First-principles data

Q: What does r2SCAN give for BeGeAs2 [I-42d, no. 122]?
A: The r2SCAN phonon thermal conductivity in the a direction at room temperature from Boltzmann transport theory is 46.36 W m-1 K-1, the κ_lat,b (300 K, BTE, r2SCAN) is 46.36 W m-1 K-1, the phonon thermal conductivity along the c axis at room temperature from r2SCAN Boltzmann transport calculations is 45.25 W m-1 K-1, the phonon MFP at 50% of cumulative κ_L at room temperature from the Boltzmann transport equation with r2SCAN is 333.9 nm, the mean κ_lat at room temperature with no phonon–isotope scattering (r2SCAN phonon BTE) is 48.71 W m-1 K-1 and the τ_4ph⁻¹/τ_tot⁻¹ for heat-carrying modes (r2SCAN-BTE, T = 300 K) is 6.0 %.

Task: estimate the r2SCAN result for Al8BiAs7 [F-43m].
Answer: r2SCAN phonon thermal conductivity in the a direction at room temperature from Boltzmann transport theory 37.71 W m-1 K-1, κ_lat,b (300 K, BTE, r2SCAN) 37.71 W m-1 K-1, phonon thermal conductivity along the c axis at room temperature from r2SCAN Boltzmann transport calculations 37.71 W m-1 K-1, phonon MFP at 50% of cumulative κ_L at room temperature from the Boltzmann transport equation with r2SCAN 202.3 nm, mean κ_lat at room temperature with no phonon–isotope scattering (r2SCAN phonon BTE) 37.71 W m-1 K-1 and τ_4ph⁻¹/τ_tot⁻¹ for heat-carrying modes (r2SCAN-BTE, T = 300 K) 14.0 %

Task: estimate the r2SCAN result for Na6MgCl8 [Fm-3m, no. 225].
Answer: r2SCAN phonon thermal conductivity in the a direction at room temperature from Boltzmann transport theory 1.62 W m-1 K-1, κ_lat,b (300 K, BTE, r2SCAN) 1.62 W m-1 K-1, phonon thermal conductivity along the c axis at room temperature from r2SCAN Boltzmann transport calculations 1.62 W m-1 K-1, phonon MFP at 50% of cumulative κ_L at room temperature from the Boltzmann transport equation with r2SCAN 8.2 nm, mean κ_lat at room temperature with no phonon–isotope scattering (r2SCAN phonon BTE) 1.63 W m-1 K-1 and τ_4ph⁻¹/τ_tot⁻¹ for heat-carrying modes (r2SCAN-BTE, T = 300 K) 14.3 %

Task: estimate the r²SCAN+D4 result for AlGeSe3 [P-31m].
Answer: r2SCAN phonon thermal conductivity in the a direction at room temperature from Boltzmann transport theory 8.93 W m-1 K-1, κ_lat,b (300 K, BTE, r2SCAN) 8.93 W m-1 K-1, phonon thermal conductivity along the c axis at room temperature from r2SCAN Boltzmann transport calculations 1.28 W m-1 K-1, τ_4ph⁻¹/τ_tot⁻¹ for heat-carrying modes (r2SCAN-BTE, T = 300 K) 4.0 %, phonon MFP at 50% of cumulative κ_L at room temperature from the Boltzmann transport equation with r2SCAN 70.7 nm and mean κ_lat at room temperature with no phonon–isotope scattering (r2SCAN phonon BTE) 6.47 W m-1 K-1

Q: What does r²SCAN+rVV10 give for Cu2InGaTe4 [I-4]?
A: The r2SCAN phonon thermal conductivity in the a direction at room temperature from Boltzmann transport theory is 8.75 W m-1 K-1, the κ_lat,b (300 K, BTE, r2SCAN) is 8.75 W m-1 K-1, the phonon thermal conductivity along the c axis at room temperature from r2SCAN Boltzmann transport calculations is 8.17 W m-1 K-1, the phonon MFP at 50% of cumulative κ_L at room temperature from the Boltzmann transport equation with r2SCAN is 158.7 nm, the mean κ_lat at room temperature with no phonon–isotope scattering (r2SCAN phonon BTE) is 8.68 W m-1 K-1 and the r2SCAN+rVV10 four-phonon scattering fraction for heat-carrying modes at room temperature is 15.7 %.

Q: What does r2SCAN give for rhombohedral LaAlO3 [R-3c]?
A: The r2SCAN phonon thermal conductivity in the a direction at room temperature from Boltzmann transport theory is 9.01 W m-1 K-1, the κ_lat,b (300 K, BTE, r2SCAN) is 9.01 W m-1 K-1, the phonon thermal conductivity along the c axis at room temperature from r2SCAN Boltzmann transport calculations is 11.26 W m-1 K-1, the phonon MFP at 50% of cumulative κ_L at room temperature from the Boltzmann transport equation with r2SCAN is 4.1 nm, the mean κ_lat at room temperature with no phonon–isotope scattering (r2SCAN phonon BTE) is 9.77 W m-1 K-1 and the τ_4ph⁻¹/τ_tot⁻¹ for heat-carrying modes (r2SCAN-BTE, T = 300 K) is 11.0 %.
Experimentally, LaAlO3 (R-3c) has a thermal conductivity of 0.32 W/(cm K) (single crystal, substrate at superconducting YBCO bolometer operating temperature).

Task: estimate the r²SCAN+rVV10 result for rocksalt BaTe [Fm-3m, no. 225].
Answer: r2SCAN phonon thermal conductivity in the a direction at room temperature from Boltzmann transport theory 9.78 W m-1 K-1, κ_lat,b (300 K, BTE, r2SCAN) 9.78 W m-1 K-1, phonon thermal conductivity along the c axis at room temperature from r2SCAN Boltzmann transport calculations 9.78 W m-1 K-1, phonon MFP at 50% of cumulative κ_L at room temperature from the Boltzmann transport equation with r2SCAN 39.2 nm, mean κ_lat at room temperature with no phonon–isotope scattering (r2SCAN phonon BTE) 10.06 W m-1 K-1 and τ_4ph⁻¹/τ_tot⁻¹ for heat-carrying modes (r2SCAN-BTE, T = 300 K) 20.3 %

Q: What does r2SCAN give for hexagonal perovskite Ba5Ta4O15?
A: The r2SCAN phonon thermal conductivity in the a direction at room temperature from Boltzmann transport theory is 3.87 W m-1 K-1, the κ_lat,b (300 K, BTE, r2SCAN) is 3.87 W m-1 K-1, the phonon thermal conductivity along the c axis at room temperature from r2SCAN Boltzmann transport calculations is 2.39 W m-1 K-1, the phonon MFP at 50% of cumulative κ_L at room temperature from the Boltzmann transport equation with r2SCAN is 13.6 nm, the mean κ_lat at room temperature with no phonon–isotope scattering (r2SCAN phonon BTE) is 3.39 W m-1 K-1 and the τ_4ph⁻¹/τ_tot⁻¹ for heat-carrying modes (r2SCAN-BTE, T = 300 K) is 7.5 %.

Task: estimate the r2SCAN result for Mg2CdZnO4 [I-42m, no. 121].
Answer: r2SCAN phonon thermal conductivity in the a direction at room temperature from Boltzmann transport theory 25.45 W m-1 K-1, κ_lat,b (300 K, BTE, r2SCAN) 25.45 W m-1 K-1, phonon thermal conductivity along the c axis at room temperature from r2SCAN Boltzmann transport calculations 14.47 W m-1 K-1, phonon MFP at 50% of cumulative κ_L at room temperature from the Boltzmann transport equation with r2SCAN 71.7 nm, mean κ_lat at room temperature with no phonon–isotope scattering (r2SCAN phonon BTE) 23.00 W m-1 K-1 and τ_4ph⁻¹/τ_tot⁻¹ for heat-carrying modes (r2SCAN-BTE, T = 300 K) 6.6 %

Q: What does r2SCAN give for langasite Ba3Fe3TaSi2O14 (remark: without scattering by spins)?
A: The r2SCAN phonon thermal conductivity in the a direction at room temperature from Boltzmann transport theory is 1.72 W m-1 K-1, the κ_lat,b (300 K, BTE, r2SCAN) is 1.72 W m-1 K-1, the phonon thermal conductivity along the c axis at room temperature from r2SCAN Boltzmann transport calculations is 2.77 W m-1 K-1, the mean κ_lat at room temperature with no phonon–isotope scattering (r2SCAN phonon BTE) is 2.08 W m-1 K-1 and the largest principal value of the r2SCAN BTE lattice thermal conductivity tensor at room temperature is 2.77 W m-1 K-1.

Task: estimate the r²SCAN+rVV10 result for Mg2CdZn2Se5 [Imm2, no. 44].
Answer: r2SCAN phonon thermal conductivity in the a direction at room temperature from Boltzmann transport theory 7.97 W m-1 K-1, κ_lat,b (300 K, BTE, r2SCAN) 4.89 W m-1 K-1, phonon thermal conductivity along the c axis at room temperature from r2SCAN Boltzmann transport calculations 6.56 W m-1 K-1, phonon MFP at 50% of cumulative κ_L at room temperature from the Boltzmann transport equation with r2SCAN 101.6 nm, mean κ_lat at room temperature with no phonon–isotope scattering (r2SCAN phonon BTE) 6.69 W m-1 K-1 and τ_4ph⁻¹/τ_tot⁻¹ for heat-carrying modes (r2SCAN-BTE, T = 300 K) 15.5 %

Task: estimate the r²SCAN+rVV10 result for ordered Mg0.75Zn0.25Se [P-43m, no. 215].
Answer: r2SCAN phonon thermal conductivity in the a direction at room temperature from Boltzmann transport theory 15.57 W m-1 K-1, κ_lat,b (300 K, BTE, r2SCAN) 15.57 W m-1 K-1, phonon thermal conductivity along the c axis at room temperature from r2SCAN Boltzmann transport calculations 15.57 W m-1 K-1, phonon MFP at 50% of cumulative κ_L at room temperature from the Boltzmann transport equation with r2SCAN 123.3 nm, mean κ_lat at room temperature with no phonon–isotope scattering (r2SCAN phonon BTE) 16.57 W m-1 K-1 and τ_4ph⁻¹/τ_tot⁻¹ for heat-carrying modes (r2SCAN-BTE, T = 300 K) 15.9 %

Q: What does r2SCAN give for CaFe2O4-type CaGa2O4?
A: The r2SCAN phonon thermal conductivity in the a direction at room temperature from Boltzmann transport theory is 6.68 W m-1 K-1, the κ_lat,b (300 K, BTE, r2SCAN) is 10.65 W m-1 K-1, the phonon thermal conductivity along the c axis at room temperature from r2SCAN Boltzmann transport calculations is 6.21 W m-1 K-1, the phonon MFP at 50% of cumulative κ_L at room temperature from the Boltzmann transport equation with r2SCAN is 24.8 nm, the mean κ_lat at room temperature with no phonon–isotope scattering (r2SCAN phonon BTE) is 7.92 W m-1 K-1 and the τ_4ph⁻¹/τ_tot⁻¹ for heat-carrying modes (r2SCAN-BTE, T = 300 K) is 3.5 %.

Q: What does r2SCAN give for La3GaO6 [Cmc21, no. 36]?
A: The r2SCAN phonon thermal conductivity in the a direction at room temperature from Boltzmann transport theory is 2.98 W m-1 K-1, the κ_lat,b (300 K, BTE, r2SCAN) is 2.53 W m-1 K-1, the phonon thermal conductivity along the c axis at room temperature from r2SCAN Boltzmann transport calculations is 4.19 W m-1 K-1, the phonon MFP at 50% of cumulative κ_L at room temperature from the Boltzmann transport equation with r2SCAN is 45.7 nm, the mean κ_lat at room temperature with no phonon–isotope scattering (r2SCAN phonon BTE) is 3.23 W m-1 K-1 and the τ_4ph⁻¹/τ_tot⁻¹ for heat-carrying modes (r2SCAN-BTE, T = 300 K) is 6.1 %.

Task: estimate the r2SCAN result for wurtzite-stannite Cu2MgSiS4.
Answer: r2SCAN phonon thermal conductivity in the a direction at room temperature from Boltzmann transport theory 5.33 W m-1 K-1, κ_lat,b (300 K, BTE, r2SCAN) 4.15 W m-1 K-1, phonon thermal conductivity along the c axis at room temperature from r2SCAN Boltzmann transport calculations 4.91 W m-1 K-1, phonon MFP at 50% of cumulative κ_L at room temperature from the Boltzmann transport equation with r2SCAN 134.9 nm, mean κ_lat at room temperature with no phonon–isotope scattering (r2SCAN phonon BTE) 4.82 W m-1 K-1 and τ_4ph⁻¹/τ_tot⁻¹ for heat-carrying modes (r2SCAN-BTE, T = 300 K) 11.7 %

Task: estimate the r2SCAN result for Sr3AsP2 [P-62m, no. 189].
Answer: r2SCAN phonon thermal conductivity in the a direction at room temperature from Boltzmann transport theory 3.64 W m-1 K-1, κ_lat,b (300 K, BTE, r2SCAN) 3.64 W m-1 K-1, phonon thermal conductivity along the c axis at room temperature from r2SCAN Boltzmann transport calculations 3.79 W m-1 K-1, phonon MFP at 50% of cumulative κ_L at room temperature from the Boltzmann transport equation with r2SCAN 35.6 nm, mean κ_lat at room temperature with no phonon–isotope scattering (r2SCAN phonon BTE) 3.70 W m-1 K-1 and τ_4ph⁻¹/τ_tot⁻¹ for heat-carrying modes (r2SCAN-BTE, T = 300 K) 6.1 %

Q: What does r²SCAN+rVV10 give for Ag2GaAlTe4 [I-4, no. 82]?
A: The r2SCAN phonon thermal conductivity in the a direction at room temperature from Boltzmann transport theory is 1.60 W m-1 K-1, the κ_lat,b (300 K, BTE, r2SCAN) is 1.60 W m-1 K-1, the phonon thermal conductivity along the c axis at room temperature from r2SCAN Boltzmann transport calculations is 1.45 W m-1 K-1, the phonon MFP at 50% of cumulative κ_L at room temperature from the Boltzmann transport equation with r2SCAN is 51.6 nm, the mean κ_lat at room temperature with no phonon–isotope scattering (r2SCAN phonon BTE) is 1.56 W m-1 K-1 and the τ_4ph⁻¹/τ_tot⁻¹ for heat-carrying modes (r2SCAN-BTE, T = 300 K) is 26.9 %.

Q: What does r2SCAN give for Hf3SiO8 [P-43m, no. 215]?
A: The r2SCAN phonon thermal conductivity in the a direction at room temperature from Boltzmann transport theory is 6.40 W m-1 K-1, the κ_lat,b (300 K, BTE, r2SCAN) is 6.40 W m-1 K-1, the phonon thermal conductivity along the c axis at room temperature from r2SCAN Boltzmann transport calculations is 6.40 W m-1 K-1, the phonon MFP at 50% of cumulative κ_L at room temperature from the Boltzmann transport equation with r2SCAN is 18.6 nm, the mean κ_lat at room temperature with no phonon–isotope scattering (r2SCAN phonon BTE) is 6.42 W m-1 K-1 and the τ_4ph⁻¹/τ_tot⁻¹ for heat-carrying modes (r2SCAN-BTE, T = 300 K) is 9.1 %.

Q: What does r²SCAN+rVV10 give for Cu2CdGeTe2S2 [C2, no. 5]?
A: The r2SCAN phonon thermal conductivity in the a direction at room temperature from Boltzmann transport theory is 3.94 W m-1 K-1, the κ_lat,b (300 K, BTE, r2SCAN) is 4.13 W m-1 K-1, the phonon thermal conductivity along the c axis at room temperature from r2SCAN Boltzmann transport calculations is 4.14 W m-1 K-1, the phonon MFP at 50% of cumulative κ_L at room temperature from the Boltzmann transport equation with r2SCAN is 131.1 nm, the mean κ_lat at room temperature with no phonon–isotope scattering (r2SCAN phonon BTE) is 4.03 W m-1 K-1 and the τ_4ph⁻¹/τ_tot⁻¹ for heat-carrying modes (r2SCAN-BTE, T = 300 K) is 13.6 %.

Q: What does r2SCAN give for Zn3BeSe4 [P-43m, no. 215]?
A: The r2SCAN phonon thermal conductivity in the a direction at room temperature from Boltzmann transport theory is 15.97 W m-1 K-1, the κ_lat,b (300 K, BTE, r2SCAN) is 15.97 W m-1 K-1, the phonon thermal conductivity along the c axis at room temperature from r2SCAN Boltzmann transport calculations is 15.97 W m-1 K-1, the phonon MFP at 50% of cumulative κ_L at room temperature from the Boltzmann transport equation with r2SCAN is 125.0 nm, the mean κ_lat at room temperature with no phonon–isotope scattering (r2SCAN phonon BTE) is 17.23 W m-1 K-1 and the four-phonon contribution to the total scattering rate of heat-carrying phonons at room temperature (r2SCAN) is 13.3 %.

Q: What does r2SCAN give for La2InTe [Cmcm] (remark: without scattering by electrons; metallic, and in good metals electrons carry most of the heat; the lattice part leaves out scattering by electrons, so may be too high)?
A: The r2SCAN phonon thermal conductivity in the a direction at room temperature from Boltzmann transport theory is 8.27 W m-1 K-1, the κ_lat,b (300 K, BTE, r2SCAN) is 2.85 W m-1 K-1, the phonon thermal conductivity along the c axis at room temperature from r2SCAN Boltzmann transport calculations is 8.40 W m-1 K-1, the mean κ_lat at room temperature with no phonon–isotope scattering (r2SCAN phonon BTE) is 6.56 W m-1 K-1 and the largest principal value of the r2SCAN BTE lattice thermal conductivity tensor at room temperature is 8.40 W m-1 K-1.

Task: estimate the r²SCAN+rVV10 result for AgIn3As2Te2 [P-4m2, no. 115] (remark: without scattering by electrons).
Answer: r2SCAN phonon thermal conductivity in the a direction at room temperature from Boltzmann transport theory 2.61 W m-1 K-1, κ_lat,b (300 K, BTE, r2SCAN) 2.61 W m-1 K-1, phonon thermal conductivity along the c axis at room temperature from r2SCAN Boltzmann transport calculations 1.30 W m-1 K-1, mean κ_lat at room temperature with no phonon–isotope scattering (r2SCAN phonon BTE) 2.18 W m-1 K-1 and largest principal value of the r2SCAN BTE lattice thermal conductivity tensor at room temperature 2.61 W m-1 K-1

Task: estimate the r2SCAN result for 9R-BaGeO3 [R-3m, no. 166].
Answer: r2SCAN phonon thermal conductivity in the a direction at room temperature from Boltzmann transport theory 5.06 W m-1 K-1, κ_lat,b (300 K, BTE, r2SCAN) 5.06 W m-1 K-1, phonon thermal conductivity along the c axis at room temperature from r2SCAN Boltzmann transport calculations 5.20 W m-1 K-1, phonon MFP at 50% of cumulative κ_L at room temperature from the Boltzmann transport equation with r2SCAN 31.2 nm, mean κ_lat at room temperature with no phonon–isotope scattering (r2SCAN phonon BTE) 5.15 W m-1 K-1 and τ_4ph⁻¹/τ_tot⁻¹ for heat-carrying modes (r2SCAN-BTE, T = 300 K) 6.1 %

Task: estimate the r2SCAN result for Y2CS [R-3m, no. 166].
Answer: r2SCAN phonon thermal conductivity in the a direction at room temperature from Boltzmann transport theory 13.29 W m-1 K-1, κ_lat,b (300 K, BTE, r2SCAN) 13.29 W m-1 K-1, phonon thermal conductivity along the c axis at room temperature from r2SCAN Boltzmann transport calculations 9.97 W m-1 K-1, phonon MFP at 50% of cumulative κ_L at room temperature from the Boltzmann transport equation with r2SCAN 31.6 nm, mean κ_lat at room temperature with no phonon–isotope scattering (r2SCAN phonon BTE) 12.25 W m-1 K-1 and τ_4ph⁻¹/τ_tot⁻¹ for heat-carrying modes (r2SCAN-BTE, T = 300 K) 5.6 %

Task: estimate the r2SCAN result for Cu2MgSnSe4 [I-4].
Answer: r2SCAN phonon thermal conductivity in the a direction at room temperature from Boltzmann transport theory 4.47 W m-1 K-1, κ_lat,b (300 K, BTE, r2SCAN) 4.47 W m-1 K-1, phonon thermal conductivity along the c axis at room temperature from r2SCAN Boltzmann transport calculations 4.71 W m-1 K-1, phonon MFP at 50% of cumulative κ_L at room temperature from the Boltzmann transport equation with r2SCAN 174.6 nm, mean κ_lat at room temperature with no phonon–isotope scattering (r2SCAN phonon BTE) 4.59 W m-1 K-1 and τ_4ph⁻¹/τ_tot⁻¹ for heat-carrying modes (r2SCAN-BTE, T = 300 K) 15.0 %

Task: estimate the r2SCAN result for Cu2CdSiSe4 [Pmn21, no. 31].
Answer: r2SCAN phonon thermal conductivity in the a direction at room temperature from Boltzmann transport theory 3.11 W m-1 K-1, κ_lat,b (300 K, BTE, r2SCAN) 2.21 W m-1 K-1, phonon thermal conductivity along the c axis at room temperature from r2SCAN Boltzmann transport calculations 3.25 W m-1 K-1, phonon MFP at 50% of cumulative κ_L at room temperature from the Boltzmann transport equation with r2SCAN 140.5 nm, mean κ_lat at room temperature with no phonon–isotope scattering (r2SCAN phonon BTE) 2.88 W m-1 K-1 and τ_4ph⁻¹/τ_tot⁻¹ for heat-carrying modes (r2SCAN-BTE, T = 300 K) 14.0 %

Q: What does r2SCAN give for ordered Mg0.8Zn0.2Se [R3m, no. 160]?
A: The r2SCAN phonon thermal conductivity in the a direction at room temperature from Boltzmann transport theory is 15.36 W m-1 K-1, the κ_lat,b (300 K, BTE, r2SCAN) is 15.36 W m-1 K-1, the phonon thermal conductivity along the c axis at room temperature from r2SCAN Boltzmann transport calculations is 10.90 W m-1 K-1, the phonon MFP at 50% of cumulative κ_L at room temperature from the Boltzmann transport equation with r2SCAN is 71.0 nm, the mean κ_lat at room temperature with no phonon–isotope scattering (r2SCAN phonon BTE) is 14.83 W m-1 K-1 and the τ_4ph⁻¹/τ_tot⁻¹ for heat-carrying modes (r2SCAN-BTE, T = 300 K) is 15.4 %.

Task: estimate the r²SCAN+D4 result for SiS [Cmc21, no. 36].
Answer: r2SCAN phonon thermal conductivity in the a direction at room temperature from Boltzmann transport theory 16.34 W m-1 K-1, κ_lat,b (300 K, BTE, r2SCAN) 0.98 W m-1 K-1, phonon thermal conductivity along the c axis at room temperature from r2SCAN Boltzmann transport calculations 13.98 W m-1 K-1, τ_4ph⁻¹/τ_tot⁻¹ for heat-carrying modes (r2SCAN-BTE, T = 300 K) 22.7 %, phonon MFP at 50% of cumulative κ_L at room temperature from the Boltzmann transport equation with r2SCAN 18.2 nm and mean κ_lat at room temperature with no phonon–isotope scattering (r2SCAN phonon BTE) 10.56 W m-1 K-1

Task: estimate the r2SCAN result for Ag2InAlSe2S2 [C2, no. 5].
Answer: r2SCAN phonon thermal conductivity in the a direction at room temperature from Boltzmann transport theory 0.55 W m-1 K-1, κ_lat,b (300 K, BTE, r2SCAN) 0.48 W m-1 K-1, phonon thermal conductivity along the c axis at room temperature from r2SCAN Boltzmann transport calculations 0.63 W m-1 K-1, phonon MFP at 50% of cumulative κ_L at room temperature from the Boltzmann transport equation with r2SCAN 5.9 nm, mean κ_lat at room temperature with no phonon–isotope scattering (r2SCAN phonon BTE) 0.55 W m-1 K-1 and τ_4ph⁻¹/τ_tot⁻¹ for heat-carrying modes (r2SCAN-BTE, T = 300 K) 35.7 %

Q: What does r2SCAN give for MgZn2Te3 [Cc, no. 9]?
A: The r2SCAN phonon thermal conductivity in the a direction at room temperature from Boltzmann transport theory is 12.47 W m-1 K-1, the κ_lat,b (300 K, BTE, r2SCAN) is 11.74 W m-1 K-1, the phonon thermal conductivity along the c axis at room temperature from r2SCAN Boltzmann transport calculations is 12.26 W m-1 K-1, the phonon MFP at 50% of cumulative κ_L at room temperature from the Boltzmann transport equation with r2SCAN is 400.6 nm, the mean κ_lat at room temperature with no phonon–isotope scattering (r2SCAN phonon BTE) is 12.36 W m-1 K-1 and the τ_4ph⁻¹/τ_tot⁻¹ for heat-carrying modes (r2SCAN-BTE, T = 300 K) is 18.0 %.

Q: What does r2SCAN give for Cd3Hf2O7 [Cmc21]?
A: The r2SCAN phonon thermal conductivity in the a direction at room temperature from Boltzmann transport theory is 2.54 W m-1 K-1, the κ_lat,b (300 K, BTE, r2SCAN) is 2.91 W m-1 K-1, the phonon thermal conductivity along the c axis at room temperature from r2SCAN Boltzmann transport calculations is 2.92 W m-1 K-1, the phonon MFP at 50% of cumulative κ_L at room temperature from the Boltzmann transport equation with r2SCAN is 21.2 nm, the mean κ_lat at room temperature with no phonon–isotope scattering (r2SCAN phonon BTE) is 2.80 W m-1 K-1 and the τ_4ph⁻¹/τ_tot⁻¹ for heat-carrying modes (r2SCAN-BTE, T = 300 K) is 20.6 %.

Q: What does r2SCAN give for Ga2MoO6 [P42/mnm, no. 136]?
A: The r2SCAN phonon thermal conductivity in the a direction at room temperature from Boltzmann transport theory is 4.89 W m-1 K-1, the κ_lat,b (300 K, BTE, r2SCAN) is 4.89 W m-1 K-1, the phonon thermal conductivity along the c axis at room temperature from r2SCAN Boltzmann transport calculations is 4.21 W m-1 K-1, the phonon MFP at 50% of cumulative κ_L at room temperature from the Boltzmann transport equation with r2SCAN is 6.2 nm, the mean κ_lat at room temperature with no phonon–isotope scattering (r2SCAN phonon BTE) is 4.69 W m-1 K-1 and the τ_4ph⁻¹/τ_tot⁻¹ for heat-carrying modes (r2SCAN-BTE, T = 300 K) is 11.1 %.